First-principles data

When FeB-type MnB is calculated with r2SCAN+rVV10, the calculated energy gap is 0.0 eV. When it is measured, the band gap is 0 eV (a metal, no gap).
We ran rVV10 on WVS3Te (P3m1) and found that its average DOS within approximately ±0.2 eV of the Fermi level is 0.263 states/eV per atom, its spin polarisation of the electronic states near the Fermi level is -54.95 %, its Voigt–Reuss–Hill shear modulus is 27.80 GPa, its modulus of elasticity (Hill average) is 70.54 GPa, its second-order elastic constant C11 is 164.8 GPa and its second-order elastic constant C12 is 49.05 GPa.
When tetragonal Ag1 O4 P1 Zn1 (I-4, No. 82) (biaxially strained by -1.6% in the (001) plane) is calculated with DFT-r2SCAN, the lowest ω_opt(Γ) (< 0 if imaginary) is 79.65 1/cm, the ⟨ε∞⟩ is 2.903, the n_avg (long-wavelength limit, mean over directions) is 1.704 and the Δn (ne − no) is 0.000.
We ran DFT-PBEsol on MgSc2GeN4 (I-42m) (on the lattice of MgSc2SiN4) (remark: without LO-TO splitting) and found that its highest-frequency Γ mode without LO–TO splitting is 720 1/cm.
We ran evGW0@PBEsol on monoclinic O6 Si2 Ti1 (C2, No. 5) and found that its calculated energy gap is 8.0 eV.
We ran DFT-r2SCAN on trigonal Cd2 Hg1 O6 Zn3 (P3m1, No. 156) (at the lattice parameters of Mg2HgZn3O6) (remark: without LO-TO splitting) and found that its highest-frequency Γ mode without LO–TO splitting is 667 1/cm.
We ran DFT-r2SCAN on orthorhombic Ag3 Ca1 Zn2 (Cmmm, No. 65) and found that its EPC constant λ is 0.478 and its mean free path of electrons at 300 K is 9.850 nm.
We ran r2SCAN+D3(BJ) on PtS2Cl2 (C2/m) and found that its calculated energy gap is 0.9 eV.